Computed values

1. Sc2SnI2 in R-3m: PBEsol product of λ and the phonons' mean square energy 64 meV², logarithmic mean energy of the phonons that couple 11.7 meV
2. InP3 in R-3m: PBEsol product of λ and the phonons' mean square energy 193 meV², logarithmic mean energy of the phonons that couple 20.4 meV
3. Na2Au in I4/mcm, no. 140: PBEsol product of λ and the phonons' mean square energy 30 meV², logarithmic mean energy of the phonons that couple 8.6 meV
4. SrCu4Ag in Cmmm: PBEsol product of λ and the phonons' mean square energy 61 meV², logarithmic mean energy of the phonons that couple 13.0 meV
5. RbRh2Sb2 in I4/mmm: PBEsol product of λ and the phonons' mean square energy 50 meV², logarithmic mean energy of the phonons that couple 10.5 meV
6. Nb2CH in P3m1, no. 156: PBEsol product of λ and the phonons' mean square energy 721 meV², logarithmic mean energy of the phonons that couple 30.5 meV
7. KPtTl in Pnma: r²SCAN product of λ and the phonons' mean square energy 15 meV², logarithmic mean energy of the phonons that couple in r2SCAN 6.3 meV
8. D019 LaAl3: PBEsol product of λ and the phonons' mean square energy 177 meV², logarithmic mean energy of the phonons that couple 21.0 meV